According to DFT-PBEsol, a neutral interstitial H atom (H(i)) in hexagonal HfB2 (24-atom host supercell, Hf-rich regime) has a formation energy E_f of 1.62 eV. At the PET-OMat-S+D3(BJ) (machine-learned potential) level, a neutral Pb vacancy defect (VPb) in Pb2AlNbO6 (Pm) (30-atom supercell, referenced to the pure elements) shows a formation energy E_f of 4.22 eV. According to DFT-r2SCAN, a neutral O vacancy defect (VO) (site 2 of 4) in WRu3O8 (Pmmm) (24-atom supercell, referenced to the pure elements) (remark: doubtful: the cells may differ in a second way, such as a distortion that only some of them made, so their differences needn't come from the stated change) has a formation energy E_f of 3.92 eV. At the DFT (LDA) level, a neutral interstitial C atom (C(i)) in HfTa2Nb3N6 (Pm) (24-atom supercell, referenced to the pure elements) (remark: doubtful: it includes the strain energy of another functional's geometry) shows a formation energy E_f of 4.25 eV. At the DFT (LDA) level, a neutral Cu vacancy defect (VCu) in khatyrkite (Al2Cu) (24-atom host supercell, Cu-rich regime) shows a formation energy E_f of 1.12 eV. According to DFT-PBEsol, a neutral interstitial H atom (H(i)) in K2TaNbO6 (P4/mmm) (30-atom supercell, referenced to the pure elements) (remark: doubtful: it includes the strain energy of another functional's geometry) has a formation energy E_f of 0.31 eV. According to AM05, a neutral native Si interstitial (Si(i)) in GeSi9 (Cm) (30-atom host supercell, Ge-rich regime) (remark: doubtful: it includes the strain energy of another functional's geometry) has a formation energy E_f of 3.06 eV. According to PET-OMAD-S (machine-learned potential), a neutral Ge vacancy defect (VGe) (site 2 of 2) in Si2CGe (Pm) (32-atom supercell, referenced to the pure elements) has a formation energy E_f of 2.96 eV. According to DFT-PBEsol, a neutral Lu vacancy defect (VLu) (6-fold site) in GaLuO3 (Cm) (30-atom supercell, referenced to the pure elements) has a formation energy E_f of 10.87 eV. At the SevenNet-l3i5 (machine-learned potential) level, a neutral S vacancy defect (VS) (site 4 of 6) in CdZn5S6 (P3m1) (36-atom supercell, referenced to the pure elements) shows a formation energy E_f of 3.79 eV. According to PET-OMat-S (machine-learned potential), a neutral Mo vacancy (site 3 of 5) in TaWMo5P7 (P3m1) (42-atom cell, from the pure elements) has a formation energy E_f of 2.46 eV. At the PW91 level, neutral Pb on the Hf site (PbHf) in Hf2ZrMoPb2 (C2/m) (36-atom supercell, referenced to the pure elements) (remark: doubtful: it includes the strain energy of another functional's geometry) shows a formation energy E_f of 2.08 eV. According to DFT-PBEsol, a neutral O vacancy (next to 2 Al) in ScAlO3 (R32) (40-atom cell, from the pure elements) has a formation energy E_f of 6.78 eV. According to DFT-r2SCAN, neutral Nb on the Ta site (NbTa) in K3Ta2NbO9 (P4/mmm) (30-atom supercell, referenced to the pure elements) has a formation energy E_f of 0.76 eV. At the SevenNet-l3i5 (machine-learned potential) level, a neutral Nb vacancy defect (VNb) in ferroelectric LiNbO3 (R3c) (40-atom supercell, referenced to the pure elements) shows a formation energy E_f of 16.04 eV. At the DFT-PBEsol level, neutral Al on the Ta site (AlTa) in TiTaAl2 (Pmmm) (32-atom supercell, referenced to the pure elements) shows a formation energy E_f of -0.24 eV. At the DFT (LDA) level, a neutral Se vacancy (site 1 of 3) in In2Ga2SSe3 (P3m1) (under +1% of biaxial strain in the (0001) plane (on the ordered crystal's own axes), 32-atom cell, from the pure elements) (remark: doubtful: it includes the strain energy of another functional's geometry) shows a formation energy E_f of 2.17 eV. At the PET-OMat-S (machine-learned potential) level, a neutral Se vacancy defect (VSe) in Ti2S3Se (P3m1) (24-atom supercell, referenced to the pure elements) (remark: doubtful: it includes the strain energy of another functional's geometry) shows a formation energy E_f of 1.96 eV. At the DFT-PBEsol level, a neutral O vacancy (next to 1 Ti) in Hf2ZrTiO8 (Pm) (24-atom cell, from the pure elements) shows a formation energy E_f of 5.70 eV. According to DFT-PBE, neutral S on the Pb site (SPb) in galena (PbS) (32-atom host supercell, S-rich regime) (remark: doubtful: it includes the strain energy of another functional's geometry) has a formation energy E_f of 1.82 eV. At the PET-OMat-S (machine-learned potential) level, a neutral Ni vacancy defect (VNi) (3-fold site) in Ni20B6Sn3 (Fm-3m) (29-atom supercell, referenced to the pure elements) shows a formation energy E_f of 1.56 eV. At the r²SCAN+rVV10 level, a neutral Se vacancy defect (VSe) (site 6 of 6) in Cd3HgZnSe5 (Cm) (40-atom supercell, referenced to the pure elements) (remark: doubtful: it includes the strain energy of another functional's geometry) shows a formation energy E_f of 1.99 eV. According to WC, a neutral As vacancy defect (VAs) (site 2 of 4) in In4AlPAs4 (Cm) (30-atom supercell, referenced to the pure elements) (remark: doubtful: it includes the strain energy of another functional's geometry) has a formation energy E_f of 2.57 eV. At the PET-MAD-S 1.6 (machine-learned potential) level, neutral Pb on the Cd site (PbCd) in Pb3CdSSe3 (R3m) (32-atom supercell, referenced to the pure elements) shows a formation energy E_f of 0.11 eV. According to DFT-r2SCAN, a neutral native B interstitial (B(i)) in α-B (48-atom supercell, referenced to the pure elements) has a formation energy E_f of 5.07 eV. At the DFT-PBE level, a neutral Al vacancy defect (VAl) (next to 8 Al, 2 Ti and 2 W) in TiWAl6 (C2/m) (24-atom supercell, referenced to the pure elements) shows a formation energy E_f of 1.61 eV. At the PET-OMAD-S (machine-learned potential) level, a neutral S vacancy defect (VS) (site 7 of 7) in NbW3S7Se (Pm) (24-atom supercell, referenced to the pure elements) (remark: doubtful: it includes the strain energy of another functional's geometry) shows a formation energy E_f of 3.11 eV. At the DFT-PBE level, a neutral Se-on-Pd antisite in PtPdSe2S2 (P21/c) (24-atom cell, from the pure elements) (remark: doubtful: it includes the strain energy of another functional's geometry) shows a formation energy E_f of 1.68 eV. At the AM05 level, neutral Cu on the Rh site (CuRh) (site 2 of 2) in CuRh2N2Cl2 (R3m) (28-atom supercell, referenced to the pure elements) (remark: doubtful: it includes the strain energy of another functional's geometry) shows a formation energy E_f of 0.73 eV. According to DFT-PBE, a neutral Si vacancy defect (VSi) (site 3 of 5) in GeSi5C5Sn (P3m1) (36-atom supercell, referenced to the pure elements) (remark: doubtful: it includes the strain energy of another functional's geometry) has a formation energy E_f of 4.60 eV. At the DFT-r2SCAN level, a neutral Si vacancy defect (VSi) (site 11 of 11) in SnSi11 (Cm) (36-atom host supercell, Si-rich regime) shows a formation energy E_f of 1.46 eV. According to DFT-PBE, a neutral Ba vacancy defect (VBa) in rhombohedral double perovskite Ba2BiTaO6 (40-atom supercell, referenced to the pure elements) (remark: doubtful) has a formation energy E_f of 6.28 eV.